DFT results

Crystal & Case & Theory & Remark & Shortest C-Ru distance (adsorbate C, surface Ru) [Å] & Largest C-H bond length inside the adsorbate [Å] \\
\hline
CH3* on p-cymene-precovered Ru(10-15) (0.6 cymene/nm²) & 1.69 nm² cell, cymene: p-cymene & rev-vdW-DF2 & the search may have missed a lower arrangement of the layer & 2.13 & 1.15 \\